Calculated properties

According to r²SCAN, niobium(IV) diphosphate (space group P2₁, monoclinic) has a ρ_calc of 3.14 g/cc and an atomization energy per atom of 5.80 eV per atom. According to GGA-PBE, Lu₆FeSb₂ (space group P6̄2m, hexagonal) has a ρ_calc of 9.91 g/cc, a formation energy with respect to competing phases of -39 meV atom⁻¹, an atomization energy per atom of 4.46 eV per atom and a density of states at the Fermi level of 0.75 per eV per atom. According to r²SCAN, NaGdPd₂F₈ (space group I422, tetragonal) has a ρ_calc of 5.60 g/cc, a formation energy with respect to competing phases of 26 meV atom⁻¹ and an atomization energy per atom of 4.35 eV per atom. According to GGA-PBE, Nb₃B₃C (space group Cmcm, orthorhombic) has a ρ_calc of 7.28 g/cc, a formation energy with respect to competing phases of -9 meV atom⁻¹, an atomization energy per atom of 7.53 eV per atom and a density of states at the Fermi level of 0.23 per eV per atom. At the r²SCAN level, Cs₂ZrWN₄ (space group I4̄, tetragonal) shows a ρ_calc of 5.74 g/cc, a formation energy with respect to competing phases of -40 meV atom⁻¹ and an atomization energy per atom of 5.27 eV per atom. According to r2SCAN+rVV10, sodium ozonide (space group Imm2, orthorhombic) has a ρ_calc of 2.33 g/cc, a formation energy with respect to competing phases of 29 meV atom⁻¹ and an atomization energy per atom of 3.08 eV per atom. According to r²SCAN, YTiB4 (space group Immm) has a ρ_calc of 4.81 g/cc, a formation energy with respect to competing phases of 138 meV atom⁻¹, an atomization energy per atom of 6.33 eV per atom and a density of states at the Fermi level of 0.24 per eV per atom. According to r2SCAN+U, manganic fluoride (space group C2/m, monoclinic) has a ρ_calc of 3.28 g/cc and a formation energy with respect to competing phases of 111 meV atom⁻¹. In the lab, MnF3 (triclinic, distorted rhombohedral, P-1) shows a density of 3.66 g/cm³ (powder, X-ray diffraction). At the r²SCAN level, AgTiF₆ (space group P1̄, triclinic) shows a ρ_calc of 4.04 g/cc, a formation energy with respect to competing phases of -6 meV atom⁻¹ and an atomization energy per atom of 4.37 eV per atom. According to GGA-PBE, ScSeCl (space group Pmmn, orthorhombic) has a ρ_calc of 3.07 g/cc, a formation energy with respect to competing phases of 8 meV atom⁻¹ and an atomization energy per atom of 4.64 eV per atom. At the r2SCAN+rVV10 level, P4S5 (space group P21/m) shows a ρ_calc of 2.28 g/cc, a formation energy with respect to competing phases of 18 meV atom⁻¹ and an atomization energy per atom of 3.47 eV per atom. Experiment gives it a density of 2.26 g/cm³ (β, single crystal, X-ray density, X-ray diffraction). At the r²SCAN level, Mg2Ni3Ge (space group R-3m) shows a ρ_calc of 6.12 g/cc, a formation energy with respect to competing phases of -57 meV atom⁻¹, an atomization energy per atom of 3.90 eV per atom and a density of states at the Fermi level of 0.38 per eV per atom. According to r²SCAN, BiSc₄Te₃ (space group P6̄m2, hexagonal) (spin-paired calculation) has a ρ_calc of 6.09 g/cc, an atomization energy per atom of 4.38 eV per atom and a density of states at the Fermi level of 0.525 per eV per atom. According to r²SCAN, TlZnCl3 (space group Cmcm) has a ρ_calc of 5.23 g/cc, a formation energy with respect to competing phases of 53 meV atom⁻¹ and an atomization energy per atom of 2.77 eV per atom. According to r2SCAN+U, Mn₂VMoO₆ (space group P1, triclinic) has a ρ_calc of 5.38 g/cc and a formation energy with respect to competing phases of 60 meV atom⁻¹. According to r2SCAN+U, PmNiO₃ (space group Imma, orthorhombic) has a ρ_calc of 7.63 g/cc, a formation energy with respect to competing phases of 11 meV atom⁻¹ and a density of states at the Fermi level of 0.04 per eV per atom. According to GGA-PBE, Zr₄TiBi₃ (space group Cmcm, orthorhombic) has a ρ_calc of 9.20 g/cc, a formation energy with respect to competing phases of 72 meV atom⁻¹, an atomization energy per atom of 4.97 eV per atom and a density of states at the Fermi level of 0.79 per eV per atom. According to r²SCAN, NaPb2PdF11 (space group P1) has a ρ_calc of 5.62 g/cc, a formation energy with respect to competing phases of 42 meV atom⁻¹ and an atomization energy per atom of 3.47 eV per atom. According to GGA-PBE, Bi₂SnO₂F₄ (space group Cmcm, orthorhombic) has a ρ_calc of 7.02 g/cc and an atomization energy per atom of 4.06 eV per atom. At the r²SCAN level, CaTa₂C₃ (space group P3̄m1, trigonal) shows a ρ_calc of 9.70 g/cc, an atomization energy per atom of 7.23 eV per atom and a density of states at the Fermi level of 0.161 per eV per atom. According to r2SCAN+rVV10, Na₂CdSnSe₄ (space group Pc, monoclinic) has a ρ_calc of 4.06 g/cc, a formation energy with respect to competing phases of 37 meV atom⁻¹ and an atomization energy per atom of 3.09 eV per atom. At the r²SCAN level, GdMnB₄ (space group Cmmm, orthorhombic) shows a ρ_calc of 7.17 g/cc, an atomization energy per atom of 5.95 eV per atom and a density of states at the Fermi level of 0.26 per eV per atom. According to r²SCAN, Ba2MgB6O12 (space group R-3) has a ρ_calc of 3.84 g/cc, a formation energy with respect to competing phases of -4 meV atom⁻¹ and an atomization energy per atom of 6.53 eV per atom. According to r2SCAN+rVV10, CsKTa₂O₆ (space group P4/mmm, tetragonal) has a ρ_calc of 7.94 g/cc and an atomization energy per atom of 6.39 eV per atom. At the r²SCAN level, CoF3 (space group R-3c) shows a ρ_calc of 4.01 g/cc, a formation energy with respect to competing phases of -120 meV atom⁻¹ and an atomization energy per atom of 4.00 eV per atom. In experiments on CoF3 (R-3c), the density is 3.88 g/cm³ (hexagonal) and the cohesive energy is 3.77 eV per atom (heats of formation). According to r2SCAN+rVV10, Cs2PdBr5 (space group I4/mmm) has a ρ_calc of 4.39 g/cc, a formation energy with respect to competing phases of 2 meV atom⁻¹ and an atomization energy per atom of 2.95 eV per atom. At the r2SCAN+U level, SrMn₃O₄ (space group I4̄2m, tetragonal) shows a ρ_calc of 4.74 g/cc and a formation energy with respect to competing phases of 67 meV atom⁻¹. According to r2SCAN+U, SmMnO3 (space group Pnma) has a ρ_calc of 7.12 g/cc and a formation energy with respect to competing phases of -56 meV atom⁻¹. At the r2SCAN+rVV10 level, LaAuN (space group C2/m, monoclinic) shows a ρ_calc of 9.55 g/cc, a formation energy with respect to competing phases of 123 meV atom⁻¹ and an atomization energy per atom of 5.23 eV per atom. At the r2SCAN+rVV10 level, NaSbO₂(OH)₂ (space group P2₁/c, monoclinic) shows a ρ_calc of 4.48 g/cc, a formation energy with respect to competing phases of 5 meV atom⁻¹ and an atomization energy per atom of 4.04 eV per atom. At the r²SCAN level, YNiRuSi₂ (space group I4̄m2, tetragonal) shows a ρ_calc of 6.50 g/cc, a formation energy with respect to competing phases of 14 meV atom⁻¹, an atomization energy per atom of 5.79 eV per atom and a density of states at the Fermi level of 0.47 per eV per atom. At the r²SCAN level, ScFeC₂ (space group P4/nmm, tetragonal) shows a ρ_calc of 5.00 g/cc, a formation energy with respect to competing phases of 37 meV atom⁻¹, an atomization energy per atom of 6.27 eV per atom and a density of states at the Fermi level of 0.27 per eV per atom.